We ran r²SCAN on InAgMgSe₃ (Cm, No. 8) and found that its enthalpy of formation is -0.8 eV atom⁻¹.

When SrBaNa₂As₂ (P4̄m2, No. 115) is calculated with HSE06, the enthalpy of formation is -1.0 eV atom⁻¹.

When C40 VSi₂ (P6₄22, No. 181) is calculated with PBEsol, the enthalpy of formation is -0.6 eV atom⁻¹. In the lab, it shows a formation enthalpy of -122 kJ/mol (298 K, Knudsen effusion mass spectrometry).

When TiTe₃ (P4/mmm, No. 123) is calculated with r²SCAN, the N(E) within ~0.2 eV of E_F is 0.478 states/eV per atom, the near-E_F spin polarization is 45.77 % and the max. atomic spin moment m_s is 1.833 Bohr magnetons.